DFT results

| Compound | System | Functional | Shortest bond length from Co to the ligand's sulfuryl O [Å] | Longest bond length from Co to the ligand's sulfuryl O [Å] | d_min(Co–OH2) [Å] | Length of the longest cobalt–water bond [Å] |
|---|---|---|---|---|---|---|
| [Co(SO4)2(H2O)4]2− in water | octahedral, quartet, ligand bound by 2 sulfuryl O; ligand, in any protonation state: sulfate | B3LYP-D4/C-PCM with no outer waters | 2.079 | 2.100 | 2.139 | 2.168 |